Computed values

mono-Cl-terminated Si(111), one Cl per top-layer Si, etch step (*Si)2SiCl2 + H(g) → (*Si)SiHCl2 + *Si• (H• breaking the Si-Si back bond; once the site has reacted with 1 Cl2), lateral cell area of 1.15 nm² / RPBE//r2SCAN+rVV10 (remark: not checked against measurements; an adsorbed atom starts beneath the surface; includes the strain of a crowded layer) / E_ads before reaction (negative = bound): 0.06 eV
amorphous ZrO2 on amorphous Al2O3, O atom (bonded to 1 Al at 1.82 Å and 2 Zr at 2.09 to 2.11 Å; 0.2 Å from the defect's centre; at the interface) at an O vacancy (charge +1; spin moment 1 μB; 0.1 Å into the amorphous Al2O3 from the interface) in a stack / DFT-HSE06 (remark: one small model of the interface; atoms move off their sites; the defect has rebonded away from its first site) / ground-state intrinsic atomic orbital (IAO) charge on the oxygen atom: -0.83 e
polar orthorhombic (Pca21) HfO2 with Gd on 6.25% of the cation sites and compensating vacancies on 1.56% of the O sites, (001) film at +3% biaxial strain, one quasi-random Hf30Gd2O63 cell, uniform polarization reversal with oxygen crossing the cation planes, through Pbcm / r2SCAN+rVV10 (remark: not checked against measurements) / polarization switching barrier: 169.7 meV per formula unit / relative energy of the reversed state (initial state = 0, dopants not redistributed): 5.5 meV per formula unit / ferroelectric polarization P_s along c, half of the total reversal 2P_s: 72.9 μC cm⁻²
bare NiSi(010), in the setting Pnma, whose b is the shortest axis, surface Si atom (bonded to 4 Ni and Si, and to N of the adsorbate; level with the adsorbate-free surface's top heavy atom; one of 3 alike) beside intact adsorbed W(NtBu)2(NMe2)2, coverage 0.44 per nm² / RPBE ΔSCF on r2SCAN+rVV10 geometries (remark: its lab check passed, but had no case like this; the thin slab distorts; the surface is metastable, as it has a lower form; partly dissociated, with a bond stretched by over 18%) / Si 2p3/2 core-level binding energy relative to E_F (calibrated against one experimental peak): 99.75 eV / XPS chemical shift of Si 2p3/2 from the substrate component: 0.07 eV
non-crystalline In-Ga oxide of metal composition In:Ga = 2:1, In atom (neighbours O at 2.06, 2.11, 2.15, 2.37 and 2.57 Å; H at 1.85 Å; nearest metal Ga at 3.28 Å; 1.85 Å from the defect) at interstitial H (charge -1; as H on metal; nearest metals In at 1.9 Å, In at 1.9 Å, Ga at 2.6 Å, In at 3.2 Å and Ga at 3.3 Å) / HSE06 ΔSCF on r2SCAN geometries (remark: not checked against measurements; a learned potential made the glass; usually not the lowest form at this charge; includes a lasting rearrangement of the glass; without the cell's charged background, about 0.2 eV higher per unit of positive charge) / ΔBE(In 3d) relative to the In mean in the defect-free film: -0.29 eV
C (space group Fd-3m), Ni on C's site, charge -2, spin 1, about C3v symmetry, nucleus: C with 4 C at 1.54 to 1.55 Å, 2.96 Å from the atom with the most spin, mean of 3 alike / r2SCAN on HSE06 geometries (remark: in a test radical the isotropic part was over 25% off the all-electron value) / A_iso(¹³C): 4.05 MHz / ¹³C anisotropic hyperfine parameter b (A∥ = a + 2b): 0.42 MHz
gaseous Nb(SiMe3)Cl4⁻, doublet, anion of: tetrachloro(trimethylsilyl)niobium / ωB97X-D3(BJ) / Nb–Si interatomic distance: 2.571 angstrom / shortest Nb–Cl bond length (central atom to ligand): 2.332 angstrom / longest Nb–Cl distance from the central atom to a ligand: 2.414 angstrom / smallest ∠(Cl–Nb–Cl): 90 degrees / widest Cl–Nb–Cl angle: 177 degrees / smallest Cl–Nb–Si bond angle: 85 degrees
oxidation of the Si-H bond of Si(SiH3)2(OH)-H by H2O2 in HCl-containing aqueous solution, Si(SiH3)2(OH)-H modelling Si, 1 mol dm⁻³ preassociated etchant, 3 further water molecules treated explicitly, oxidation in more than one elementary step / ωB97M-V/C-PCM//B3LYP-D4 (remark: this method missed its lab check) / ΔG of the reactant complex vs. separated reactants (25 °C): 23.5 kJ mol⁻¹ / Gibbs free energy of the first transition state (Si-O bond formation and H transfer) relative to the separated reactants at 25 °C: 38.8 kJ mol⁻¹ / Gibbs free energy of the first intermediate (adduct) relative to the separated reactants at 25 °C: 35.9 kJ mol⁻¹ / ΔG of TS2 vs. separated reactants (H transfer, 25 °C): 41.3 kJ mol⁻¹ / G(INT2, adduct) − G(separated reactants) at 25 °C: 32.9 kJ mol⁻¹ / Gibbs energy of the third transition state relative to the separated reactants (H-O forms, Si-H breaks, O-O breaks and 3 H transfers, 25 °C): 98.0 kJ/mol
the reaction SiH3Cl* → SiH2Cl* + H* on Si-terminated NiSi2(111) precovered with 7.8 CO per nm², 1.15 nm² cell / optB88-vdW//rev-vdW-DF2 (remark: the same calculation in rev-vdW-DF2 missed its lab check on clean surfaces' barriers; the surface itself rearranges; the layer rearranges into a lower form than its reference; an adsorbed state may be short-lived; the layer has a lower arrangement that the search missed; counts from the reactant's rearranged layer; the layer is metastable) / activation energy from the adsorbed reactant: 1.10 eV
amorphous In-Ga-Zn oxide (In:Ga:Zn = 3:2:1), In atom (neighbours O at 2.07, 2.10, 2.11, 2.11 and 2.26 Å; nearest metal Ga at 2.91 Å; 2.33 Å from the defect) at an O vacancy (charge +2; the missing O was bonded to 4 In; nearest metals In at 2.3 Å, In at 2.5 Å, In at 2.6 Å, In at 2.9 Å and In at 3.2 Å) / DFT-r2SCAN (remark: such values missed their lab check, which had only other elements; a learned potential made the glass) / indium-115 quadrupolar coupling C_Q: 211 MHz / asymmetry parameter of the nuclear quadrupole interaction: 0.77
first intermediate in the aqueous cleavage of the Ge-Ge bond of Ge(GeH3)(OH)F-GeH3 (a cluster model of germanium) by F⁻, 3 further explicit waters, etchant at 1 mol/L, associative path; at this point: adduct / B3LYP-D4/C-PCM / internuclear distance of the scissile Ge–Ge bond to the leaving group: 2.443 angstrom
Sn on Si's site near the interface of Si4O5N2 on Si(001), 1.2 Å into the amorphous Si4O5N2 from interface 2, at a site bonded to 1 N + 3 O / DFT-HSE06 (remark: one site in one model; one charge is only metastable; includes a wider rearrangement of the stack; this method missed its lab check; includes rebonding) / unrelaxed charge transition level (-1 → 0, initial-state geometry) with respect to the valence band top of Si: 0.04 eV / reorganisation energy released in charge state 0 after vertical charge transition from -1: 3.02 eV / ΔQ between the relaxed geometries of charge states 0 and -1: 13.6 amu^½ Å
a single Ta adatom on monolayer h-BN / r2SCAN+rVV10 (remark: functionals disagree on its spin) / adatom–N bond length (shortest) at the lowest-barrier diffusion transition state: 2.37 angstrom / height h at the TS of the most favorable hop, above the top atom of the clean surface: 2.20 angstrom / Bader charge at the transition state of the lowest-barrier hop: 0.29 e / abs(m_s) of the adatom from Hirshfeld partitioning, saddle point of the lowest-barrier hop: 2.46 Bohr magnetons
In2O3 (Ia-3) with I on 2.08% of the O sites (9.5×10²⁰ cm⁻³), periodic array of neutral dopants, at the undoped r2SCAN lattice, no spin-orbit coupling / HSE06 on r2SCAN geometries (remark: not checked against measurements) / band velocity at the Fermi surface normalized to the undoped band's (corrected for the dopant array's band folding): 1.01 / unfolded spectral weight at the Fermi wave vector k_F: 95 % / projection of the band onto I atoms at the Fermi surface: 1.6 % / host band weight on the substitution site before doping (at the Fermi surface): 1.0 %
an O vacancy near the interface of amorphous Al2O3 on ZnO(11-20), 0.5 Å into the ZnO from interface 1, at a site bonded to 1 Al + 3 Zn / DFT-r2SCAN (remark: one site in one model; one charge is only metastable; the same calculation in HSE06 missed its lab check) / E_t − E_v (+2/+1), ZnO: 1.36 eV
dissociation of adsorbed SiHCl3 into SiCl3* and H* on Si-terminated TaSi2(10-12) bearing 3.9 N(CH3)2 per nm², simulation cell of 1.53 nm² in the surface plane / harmonic transition-state theory on r2SCAN+rVV10//rev-vdW-DF2 (remark: the same calculation in rev-vdW-DF2 missed its lab check on clean surfaces' barriers; the barrier may be too low, as DFT didn't follow the whole path; may be too fast, as any rise to the separated fragments isn't counted) / log10(k_f/s⁻¹) at 200 °C: -0.5 / log10(k_f/s⁻¹) at 300 °C: 1.8 / log10(k_f/s⁻¹) at 400 °C: 3.4 / log10 of the reactive sticking coefficient at 300 °C, neglecting site blocking by the layer: -11.4
pristine In0.5Ga0.5As (110) facet, surface Ga atom (bonded to 3 As, and to O of the adsorbate; 0.5 Å below the adsorbate-free surface's top heavy atom) beside intact adsorbed hexafluoroacetylacetone (enol), surface concentration Γ = 0.69 nm⁻² / HSE06 ΔSCF on r2SCAN+rVV10 geometries (remark: its lab check passed, but had no case like this; the alloy is an ordered stand-in; its calibration, in a metal, may not carry over) / E_B(Ga 2p3/2) (adsorbate-free surface E_vac = 0, calibrated to one experimental line): 1121.61 eV
monoclinic zirconium dioxide (space group P21/c), niobium–hydrogen complex (Nb(Zr)–H(i)), charge +1, C1 symmetry, local vibrational mode: the 2nd highest of 2, a bend or wag of H across its bond to O / RPBE at r2SCAN's lattice / vibrational frequency in the harmonic approximation: 919 cm⁻¹
Eu-doped antipolar orthorhombic Pbca HfO2 with 18.8% Eu on the cation sites and 4.69% charge-compensating O vacancies on the O sites, σ = 0, single SQS configuration, Hf26Eu6O61 / DFT-PBEsol (remark: not checked against measurements; a more distorted form of the stress-free antipolar phase is lower) / shortest axis of the pseudocubic unit cell: 5.101 angstrom / middle pseudocubic lattice parameter: 5.138 angstrom / longest pseudocubic lattice parameter: 5.234 angstrom
polar orthorhombic hafnia (space group Pca21), aluminum–nitrogen complex (Al(Hf)–N(O)), charge state +1, 3-fold coordinated O site, C1 symmetry / DFT-r2SCAN / d(N–O) at the defect: 1.427 angstrom / average distance between the defect Al atom and 2 neighboring O atoms: 1.832 angstrom / net spin magnetic moment: 1 Bohr magnetons
surface reaction WO2Cl2_ad → WO2Cl_ad + Cl_ad on Si-terminated WSi2(112) (tetragonal phase) in the presence of 5.6 coadsorbed I per nm², simulation cell of 1.24 nm² in the surface plane / rev-vdW-DF2 (remark: this method missed its lab check on clean surfaces' barriers; the saddle has no imaginary mode on a rigid slab; the surface itself rearranges; counts from the reactant's rearranged layer; the top may be too high, as its layer is in a higher form than the reactant's; may include a further rebuilding of the surface) / transition-state energy referenced to the vapour-phase reactant: -0.70 eV / ΔE_TS relative to the clean surface (gas-phase reference for both): 1.48 eV
a-In–Ga–Zn–O with cation ratio In:Ga:Zn = 3:1:2, In atom (neighbours O at 2.10, 2.20, 2.23, 2.24 and 2.25 Å; H at 1.96 Å; nearest metal Zn at 3.08 Å; 1.96 Å from the defect) at an O vacancy with one H 4.4 Å away (charge -1; as H on metal; the missing O was bonded to 3 In; the metals nearest to the vacant site are In at 1.5 Å, In at 2.2 Å, Ga at 2.5 Å, In at 2.7 Å and In at 3.5 Å) / r2SCAN ΔSCF (remark: not checked against measurements; a learned potential made the glass; it may ionize in a larger cell; metals trap two of the electrons, and in HSE06 such forms are almost never as stable as charge +1; includes a lasting rearrangement of the glass; without the cell's charged background, about 0.2 eV higher per unit of positive charge) / ΔBE(In 3d) relative to the In mean in the defect-free film: -0.08 eV
amorphous-phase In2O3, H atom (of a hydroxyl; nearest O at 1.022 and 1.58 Å; its O has In at 2.11 Å (which has 6 O), In at 2.24 Å (6 O), In at 2.40 Å (5 O)) at interstitial H (charge -1; as a hydroxyl; nearest metals In at 2.4 Å, In at 2.5 Å, In at 2.7 Å, In at 2.9 Å and In at 2.9 Å) / DFT-r2SCAN (remark: such values missed their lab check, which had only other elements; a learned potential made the glass; it may ionize in a larger cell; metals trap two of the electrons, and in HSE06 such forms are almost never as stable as charge +1; includes a lasting rearrangement of the glass) / nuclear quadrupole coupling constant C_Q of ²H: 0.146 MHz / asymmetry parameter of the nuclear quadrupole interaction: 0.14
dissociation of adsorbed SiH3Cl into SiH3* and Cl* on Si-terminated CoSi2(111) bearing 1.8 PF3 per nm², simulation cell of 1.12 nm² in the surface plane / optB88-vdW//rev-vdW-DF2 (remark: not checked against measurements) / reaction energy for separately adsorbed reactants and products: -0.49 eV